Calculated properties

Task: estimate the HSE06 ΔSCF on r²SCAN geometries result for a Zn atom (with a share of the trapped electrons; neighbours O at 1.90 and 2.05 Å; nearest metal Zn at 2.39 Å; 1.72 Å from the defect) at an O vacancy (charge 0; the missing O was bonded to 1 In and 3 Zn; nearest metals Zn at 1.7 Å, Zn at 1.8 Å, In at 2.2 Å, Zn at 2.7 Å and In at 3.0 Å) in amorphous oxide of In and Zn in the atomic ratio 1:2 (remark: not checked against measurements; a learned potential made the glass; it may ionize in a larger cell; includes a lasting rearrangement of the glass).
Answer: Zn 2p XPS binding energy shift vs. the mean over Zn atoms in the defect-free film 0.06 eV

Q: What does B2GP-PLYP-D3(BJ)//ωB97X-D3(BJ) give for the gas-phase dissociative ionization e⁻ + MgPhCl → MgPh + Cl⁺ + 2 e⁻ (remark: not checked against measurements)?
A: The thermodynamic threshold energy at 0 K is 17.65 eV.

Task: estimate the harmonic transition-state theory on RPBE//rev-vdW-DF2 result for the reaction Ta((CH3)3CN)(N(CH3)2)3(NH3)* → Ta((CH3)3CN)(HN(CH3)2)(N(CH3)2)2(NH2)* on N-terminated ε-TaN(10-11) (remark: a pose with a barely broken bond is lower; further bonds break past the saddle).
Answer: log10 of the forward rate constant in s⁻¹ at 200 °C 4.5, log10 of the forward rate constant in s⁻¹ at 300 °C 6.2 and log10 of the forward rate constant in s⁻¹ at 400 °C 7.4

Task: estimate the optB88-vdW//rev-vdW-DF2 result for Ti(CH3CH(CH3)O)4 adsorbed on Si-terminated C54-TiSi2(111) (remark: the same calculation in rev-vdW-DF2 missed its lab check on binding energies).
Answer: harmonic free energy of adsorption at 10 Pa and 200 °C -0.47 eV, harmonic free energy of adsorption at 10 Pa and 300 °C -0.12 eV and harmonic free energy of adsorption at 10 Pa and 400 °C 0.22 eV

Q: What does harmonic transition-state theory on optB88-vdW//rev-vdW-DF2 give for the reaction Al(CH3)3* → Al(CH3)2* + CH3* on Al-terminated Al3Ti(110) precovered with 15.0 F per nm² (1.4 nm² cell) (remark: the same calculation in rev-vdW-DF2 missed its lab check on clean surfaces' barriers; the surface itself rearranges; the layer has a lower arrangement that the search missed; the saddle has no imaginary mode on a rigid slab; may include a further rebuilding of the surface; the saddle is mainly another motion than the bond's breaking)?
A: The log10 of the forward rate constant in s⁻¹ at 200 °C is 5.2, the log10 of the forward rate constant in s⁻¹ at 300 °C is 6.3 and the log10 of the forward rate constant in s⁻¹ at 400 °C is 7.0.

Task: estimate the transition-state theory on HSE06-D3(BJ) on r²SCAN+rVV10 geometries result for a single H atom on freestanding 1L h-BN with one V_N defect (relaxed defect asymmetric between its two sides, one designated the upper) (remark: not checked against measurements; only between two bound sites, not for getting free; leaving the opening costs more; rough, by a factor of ten or more; no tunnelling).
Answer: log10 of the escape rate through the sheet in s⁻¹ from where it lands coming from above, T = 25 °C -18.4 and log10 of the escape rate through the sheet in s⁻¹ from where it lands coming from above, T = 400 °C -0.8

Q: What does RPBE on r²SCAN geometries give for P on W's site in amorphous W36Si14N50 (mean over sites) (remark: not checked against measurements; a learned potential made the glass; the glass settled further at some sites)?
A: The E_sub (vs. bulk P and bulk W) is 0.54 eV.

Task: estimate the r2SCAN meta-GGA result for a N_O center in ordered Hf₀.₅Zr₀.₅O₂ [Pc] (O site, 2 Hf + 2 Zr neighbours at a mean 2.19 Å, net moment 0 μB at charge +7 and 1 μB at charge +6, metastable form at charge +6) (remark: it has rearranged away from the named sites; one charge is never the lowest (negative U); an unsure charge correction; a lower structure may be missing; the host also self-traps holes; from an extrapolated curve; such barriers missed their lab check, and real ones can be far lower).
Answer: Marcus activation energy for hole capture by the defect in charge state +6 1.01 eV